Calculated properties

Task: estimate the AM05 result for the (101) surface plane of NiRu (P4/mmm) (10.5 Å thick film).
Answer: surface energy per unit area 2.56 J m-2

Q: What does WC give for the (11-20) surface plane of Ti3NbN4 (R-3m) (7.4 Å thick film) (remark: doubtful: it includes the strain energy of another functional's geometry)?
A: The surface energy per unit area is 2.98 J m-2.

Q: What does GGA-PBE give for the (001) surface of TaNb2C3 (I4/mmm) (13.4 Å film) (remark: doubtful: it includes the strain energy of another functional's geometry)?
A: The surface energy per unit area is 1.41 J m-2.

Q: What does GGA-PBEsol give for the (100) surface plane of Ni2Ag3 (C2/m) (7.6 Å thick film)?
A: The surface energy per unit area is 1.46 J m-2.

Q: What does PBE+D3 give for the (010) surface plane of Si2GeN4 (P21/m) (4.5 Å thick film) (remark: doubtful: it includes the strain energy of another functional's geometry)?
A: The surface energy per unit area is 2.73 J m-2.

Q: What does PBE+D4 give for the (001) surface plane of AlCu (Pmmn) (5.2 Å thick film) (remark: doubtful: it includes the strain energy of another functional's geometry)?
A: The surface energy per unit area is 1.69 J m-2.

Q: What does PET-MAD-S 1.6 (machine-learned potential) give for the (11-20) surface plane of InAuSb2 (R3m) (6.8 Å thick film)?
A: The surface energy per unit area is 0.34 J m-2.

Task: estimate the GGA-PBE result for the (010) surface plane of GaAlSe3 (Cc) (10.3 Å thick film).
Answer: surface energy per unit area 0.34 J m-2

Task: estimate the GGA-PBEsol result for the (111) surface plane of CaF2-type cobalt disilicide (9.3 Å thick film) (remark: doubtful: it includes the strain energy of another functional's geometry).
Answer: surface energy per unit area 1.77 J m-2

Q: What does GGA-PBEsol give for the (0001) surface plane of ScInO3 (R-3) (19.1 Å thick film)?
A: The surface energy per unit area is 1.24 J m-2.

Q: What does vdW-DF-C09 give for the (10-10) surface plane of Au5CuSn6 (P-3m1) (3.7 Å thick film) (remark: doubtful: it includes the strain energy of another functional's geometry)?
A: The surface energy per unit area is 0.93 J m-2.

Task: estimate the SevenNet-0 (machine-learned potential) result for the (010) surface plane of ordered Mg0.25Zn0.75O (Amm2) (7.9 Å thick film).
Answer: surface energy per unit area 2.42 J m-2

Q: What does rigid-ion Morse (force field) give for the (010) surface plane of baddeleyite (zirconia) (5.2 Å thick film)?
A: The surface energy per unit area is 3.77 J m-2.
In experiments on ZrO2 (monoclinic, P21/c), the mean surface energy is 3.4 J/m² (surface enthalpy, anhydrous surface, averaged over facets, calorimetry on nanoparticles).

Task: estimate the WC result for the (100) surface plane of MgSiO3 (magnesium metasilicate) (C2/m) (20.7 Å thick film) (remark: doubtful: it includes the strain energy of another functional's geometry).
Answer: surface energy per unit area 1.35 J m-2

Q: What does PET-OMat-S (machine-learned potential) give for the (0001) surface plane of alpha-gallium oxide (6.7 Å thick film)?
A: The surface energy per unit area is 0.84 J m-2.

Q: What does GGA-PBEsol give for the (010) surface plane of Ta2WCN2 (Amm2) (8.8 Å thick film)?
A: The surface energy per unit area is 3.71 J m-2.

Q: What does GGA-PBE give for the (100) surface plane of ordered Si0.5Ge0.5O2 (Cmmm) (9.2 Å thick film)?
A: The surface energy per unit area is 1.10 J m-2.

Task: estimate the GGA-PBE result for the (11-20) surface plane of LiNbS3 (R3c) (9.5 Å thick film).
Answer: surface energy per unit area 0.23 J m-2

Q: What does rev-vdW-DF2 give for the (100) surface plane of theta-alumina (C2/m) (11.6 Å thick film) (remark: doubtful: it includes the strain energy of another functional's geometry)?
A: The surface energy per unit area is 0.90 J m-2.
Measurements on Al2O3 (phase not stated) find a mean surface energy of 0.905 J/m² (polycrystal).

Task: estimate the GGA-PBE result for the (110) surface plane of Pb4TeSSe2 (P4mm) (6.1 Å thick film) (remark: doubtful: it includes the strain energy of another functional's geometry).
Answer: surface energy per unit area 0.11 J m-2

Q: What does Buckingham (force field) give for the (100) surface plane of alpha-PbO2-type titanium dioxide (9.1 Å thick film)?
A: The surface energy per unit area is 2.42 J m-2.
Experimentally, TiO2 (rutile, P42/mnm) has a mean surface energy of 2.2 J/m² (calorimetry).

Task: estimate the BLYP result for the (110) surface plane of Mn2CoNi (P4/mmm) (6.1 Å thick film) (remark: doubtful: it includes the strain energy of another functional's geometry).
Answer: surface energy per unit area 1.79 J m-2

Task: estimate the rev-vdW-DF2 result for the (11-20) surface plane of ordered Sc0.75Al0.25N (R-3m) (4.7 Å thick film) (remark: doubtful: it includes the strain energy of another functional's geometry).
Answer: surface energy per unit area 3.20 J m-2

Q: What does GGA-PBEsol give for the (001) surface plane of C54 titanium disilicide (Fddd) (12.8 Å thick film)?
A: The surface energy per unit area is 2.15 J m-2.

Q: What does LDA give for the (100) surface plane of CoGa3 (P42/mnm) (9.4 Å thick film) (remark: doubtful: it includes the strain energy of another functional's geometry)?
A: The surface energy per unit area is 1.90 J m-2.

Q: What does GGA-PBEsol give for the (010) surface plane of ordered Ga0.5Al0.5Sb (Cm) (11.0 Å thick film) (remark: doubtful: it includes the strain energy of another functional's geometry)?
A: The surface energy per unit area is 0.48 J m-2.

Q: What does optB88-vdW give for the (111) surface of W3Ni (Pm-3m) (4.5 Å film) (remark: doubtful: it includes the strain energy of another functional's geometry)?
A: The surface energy per unit area is 2.90 J m-2.

Q: What does PBE+rVV10L give for the (10-10) surface plane of In (indium) (P63/mmc) (11.4 Å thick film) (remark: doubtful: it includes the strain energy of another functional's geometry)?
A: The surface energy per unit area is 0.48 J m-2.
In experiments on In (I4/mmm), the mean surface energy is 0.6 J/m².

Q: What does GGA-PBE give for the (10-10) surface of PtAu (R-3m) (6.6 Å film)?
A: The surface energy per unit area is 1.22 J m-2.

Q: What does SevenNet-l3i5 (machine-learned potential) give for the (100) surface plane of ReCoB (Pnma) (8.3 Å thick film)?
A: The surface energy per unit area is 3.27 J m-2.

Task: estimate the GGA-PBEsol result for the (110) surface plane of SrCaPBr (P4/mmm) (12.3 Å thick film).
Answer: surface energy per unit area 0.33 J m-2

Task: estimate the optB86b-vdW result for the (11-20) surface plane of AlZr (P-6m2) (6.1 Å thick film) (remark: doubtful: it includes the strain energy of another functional's geometry).
Answer: surface energy per unit area 1.50 J m-2